| Formula | Symmetry | Functional | Theoretical energy gap [eV] |
|---|---|---|---|
| InGa2AlAs4 | Amm2 | r²SCANh | 1.4 |